Formula & Symmetry & Case & Functional & Remark & Result \\
\hline
tetragonal STO & - & vanadium substituting for Ti, μ$_{tot}$(q = 0) = 1 μB, μ$_{tot}$(q = -1) = 2 μB & DD-r2SCAN & depends on the cell's size; may include a distortion of the host itself & trap level E$_t$ − E$_v$ (1-/0) 2.65 eV; trap depth E$_c$ − E$_t$ (1-/0) 1.10 eV \\
alpha-quartz SiO2 & P3221 & vacancy of O next to a vacancy of O, net spin 1 μB at charge +1 and 0 μB at charge 0, in a metastable form at charge +1 & HISS & one charge is never the lowest (negative U); this method missed its lab check & trap level E$_t$ − E$_v$ (0/1+) 2.25 eV; trap depth E$_c$ − E$_t$ (0/1+) 6.73 eV \\
diamond cubic silicon & - & pair made of a Ga substitutional and an Au substitutional, global-minimum configuration found for each charge state & DD-r2SCAN & the spin is unsure & trap level E$_t$ − E$_v$ (1-/0) 0.68 eV; d(E$_T$ − E$_V$)/dp, 0/-1 level -3 meV/GPa; shift per unit pressure of the (0/-1) trap depth measured from the conduction band edge, E$_C$ − E$_T$ -14 meV/GPa \\
monoclinic ZrO2 & P21/c & Mn on Zr's site, net spin 1 μB at charge +2 and 2 μB at charge +1 & r2SCAN & the spin is unsure; may be a broken-symmetry spin state; one charge would lose its carrier to a band; the host itself traps this carrier about as well; this method missed its lab check & trap level E$_t$ − E$_v$ (1+/2+) -0.19 eV; trap depth E$_c$ − E$_t$ (1+/2+) 4.34 eV \\
cristobalite-like germanium diselenide & No. 122 & Ni substituting for Ge & r2SCAN+rVV10 with HSE06 band edges & less sure for a partly filled d or f shell; this method missed its lab check & trap level E$_t$ − E$_v$ (0/1+) 0.18 eV; trap depth E$_c$ − E$_t$ (0/1+) 2.19 eV; trap level E$_t$ − E$_v$ (1-/0) 0.77 eV; trap depth E$_c$ − E$_t$ (1-/0) 1.61 eV; trap level E$_t$ − E$_v$ (2-/1-) 1.54 eV; trap depth E$_c$ − E$_t$ (2-/1-) 0.83 eV \\
InAl$_3$As$_4$ & No. 215 & interstitial Zn, atomically ordered alloy & DD-RSH-CAM & a lower state may be missing; this method missed its lab check & trap level E$_t$ − E$_v$ (0/2+) 1.46 eV; trap depth E$_c$ − E$_t$ (0/2+) 0.80 eV \\
monoclinic hafnia & No. 14 & pair made of a vacant O site and Sr substituting for Hf, O site surrounded by 3 Hf atoms averaging 2.08 Å away, m$_{tot}$(q = +2) = 0 μB, m$_{tot}$(q = +1) = 1 μB, q = +1 not in its ground-state configuration & HISS & one charge is never the lowest (negative U); this method missed its lab check & trap level E$_t$ − E$_v$ (1+/2+) 4.47 eV; trap depth E$_c$ − E$_t$ (1+/2+) 2.11 eV \\
InAl$_3$P$_4$ & No. 215 & interstitial F, atomically ordered alloy & DD-RSH-CAM & a lower state may be missing; this method missed its lab check & trap level E$_t$ − E$_v$ (1-/1+) 0.69 eV; trap depth E$_c$ − E$_t$ (1-/1+) 1.85 eV \\
wurtzite AlN & P63mc & Re on Al's site, net spin 1 μB at charge -1 and 0 μB at charge -2, in a metastable form at charge -1 & r2SCAN & this method missed its lab check & trap level E$_t$ − E$_v$ (2-/1-) 4.00 eV; trap depth E$_c$ − E$_t$ (2-/1-) 0.91 eV \\
Zr_i in a-SiCN:H ([H] = 39 at.%) & - & averaged over the lowest-energy site in each cell & r2SCAN & not checked against measurements; the glass is a bond-switching model; inside a band & trap level E$_t$ − E$_v$ (2+/3+) -0.54 eV \\
4H-SiC & P63mc & vacancy of Si next to interstitial F, in its lowest form at each charge & DD-r2SCAN & the spin is unsure; its two charges lie on unlike sites or axes; not checked against measurements & trap level E$_t$ − E$_v$ (2-/1-) 2.75 eV; d(E$_T$ − E$_V$)/dp, -1/-2 level 11 meV/GPa; shift per unit pressure of the (-1/-2) trap depth measured from the conduction band edge, E$_C$ − E$_T$ -8 meV/GPa \\
rocksalt magnesia & - & B substituting for O & HSE06 & the host's gap may be too narrow & trap level E$_t$ − E$_v$ (3+/4+) 2.11 eV; trap depth E$_c$ − E$_t$ (3+/4+) 4.42 eV \\
ferroelectric LiNbO3 & R3c & Sc on Nb's site & r2SCAN with HSE06 band edges & less sure for a partly filled d or f shell; the carriers may be the host's own; a charge may not be stable; the host's gap is unsure & trap level E$_t$ − E$_v$ (2+/4+) 0.83 eV; trap depth E$_c$ − E$_t$ (2+/4+) 4.20 eV \\
beta-silicon nitride & No. 176 & Tc substituting for Si, μ$_{tot}$(q = +2) = 1 μB, μ$_{tot}$(q = +1) = 2 μB & r2SCAN & one charge would lose its carrier to a band; this method missed its lab check & trap level E$_t$ − E$_v$ (1+/2+) -0.13 eV; trap depth E$_c$ − E$_t$ (1+/2+) 5.12 eV \\
Al adsorbed on free-standing single-layer SnO & - & - & HSE06 & the same atoms are lower as another defect; such values missed their lab check & trap level E$_t$ − E$_v$ (0/1+) 1.23 eV; trap depth E$_c$ − E$_t$ (0/1+) 2.76 eV; vacuum-referenced (+1/0) charge transition level -4.87 eV; trap level E$_t$ − E$_v$ (1-/0) 2.81 eV; trap depth E$_c$ − E$_t$ (1-/0) 1.18 eV; vacuum-referenced (0/-1) charge transition level -3.28 eV \\
In3AlAs4 & P-43m & Bi on In's site, an ordered alloy & HSE06 & spin-orbit coupling matters here, and is left out; a charge may not be stable & trap level E$_t$ − E$_v$ (1+/2+) 0.29 eV; trap depth E$_c$ − E$_t$ (1+/2+) 0.74 eV \\
Zn$_2$SnO$_4$ (zinc orthostannate) & No. 91 & Co substituting for Sn & HSE06 & a charge may not be stable; less sure for a partly filled d or f shell; the host's gap may be too narrow; this method missed its lab check & trap level E$_t$ − E$_v$ (1-/0) 1.59 eV; trap depth E$_c$ − E$_t$ (1-/0) 1.72 eV \\
A-type lanthana & - & interstitial O, spin-polarized, total moment 0 μB at charge state +2 and 1 μB at charge state +1, not the lowest-energy structure but a metastable one at charge state +1 & HSE06 & one charge is never the lowest (negative U) & trap level E$_t$ − E$_v$ (1+/2+) 1.32 eV; trap depth E$_c$ − E$_t$ (1+/2+) 3.92 eV \\
α-bismuth(III) selenide & - & interstitial K & DD-RSH-CAM + a hydrogenic model with r2SCAN's band mass & a lower state may be missing; spin-orbit coupling matters here, and is left out; this method missed its lab check & trap level E$_t$ − E$_v$ (0/1+) 0.75 eV; trap depth E$_c$ − E$_t$ (0/1+) 0.00 eV \\
aluminum interstitial embedded in the layer of an unsupported 2H-MoSe$_2$ monolayer & - & - & rev-vdW-DF2 & the same atoms are lower as another defect; its charges may be different centres; such values missed their lab check & trap level E$_t$ − E$_v$ (0/1+) 0.12 eV; trap depth E$_c$ − E$_t$ (0/1+) 1.37 eV; vacuum-referenced (+1/0) charge transition level -5.41 eV; trap level E$_t$ − E$_v$ (1-/0) 0.92 eV; trap depth E$_c$ − E$_t$ (1-/0) 0.57 eV; vacuum-referenced (0/-1) charge transition level -4.61 eV \\
C & Fd-3m & Ti on C's site, net spin 0 μB at charge 0 and 1 μB at charge -1 & HISS & this method missed its lab check & trap level E$_t$ − E$_v$ (1-/0) 4.42 eV; trap depth E$_c$ − E$_t$ (1-/0) 1.60 eV \\
wurtzite InN & P63mc & Ba on In's site & HSE06 & an unsure finite-size correction; a charge may not be stable; this method missed its lab check & trap level E$_t$ − E$_v$ (1-/0) 0.59 eV; trap depth E$_c$ − E$_t$ (1-/0) 0.09 eV \\
Al$_4$Sb$_3$As & No. 215 & interstitial Cu, atomically ordered alloy & r2SCAN+rVV10 with HSE06 band edges & a lower state may be missing; spin-orbit coupling matters here, and is left out; less sure for a partly filled d or f shell & trap level E$_t$ − E$_v$ (0/1+) 1.30 eV; trap depth E$_c$ − E$_t$ (0/1+) 0.13 eV \\
zincblende SiGe & - & Au substituting for Si, alloy with ordered site occupancy, spin-only moment 1 μ_B at charge state 0, 0 μ_B at charge state -1 & DD-r2SCAN & the spin is unsure & trap level E$_t$ − E$_v$ (1-/0) 0.47 eV; trap depth E$_c$ − E$_t$ (1-/0) 0.62 eV \\